Calculations on the reaction HfCp(NMe2)3 → Hf(C5H5)(NMe2)2* + NMe2* (dissociative adsorption) on bare Si(100), with buckled dimers (p(2×2)) (1.18 nm² slab cell) with RPBE//r2SCAN+rVV10 (remark: r2SCAN+rVV10 missed its lab check on barriers; a barrierless path may exist; a higher saddle may lie on the way; a lower path may exist; the saddle covers only a later part of the step) yield an overall barrier (largest rise from any state to a later one) of 0.08 eV.
With RPBE, we obtain for F diffusion along the fcc Rh Σ3[1-10](111) STGB (remark: the same calculation in r2SCAN missed its lab check) an activation energy including any defect formation (along [1-10]) of 2.17 eV, an activation energy including any defect formation (along [11-2]) of 2.17 eV, an activation energy in the easiest direction minus the bulk's of -0.15 eV and an activation energy in the easiest direction minus the bulk's, plus the segregation energy of -0.30 eV.